First-principles data

Calculations on O$_{6}$Os$_{2}$Ru [P4$_{2}$/mnm] (face: (1 1 0)) with the study of a magnetic slab (r2SCAN) yield a rise of the most magnetic element's moment at the face of -0.37 μB.
Calculations on Co$_{4}$In$_{2}$Pd$_{2}$Sc$_{3}$Sn [Immm] (face: (0 1 0)) with the study of a magnetic slab (r2SCAN) yield a rise of the most magnetic element's moment at the face of 0.07 μB.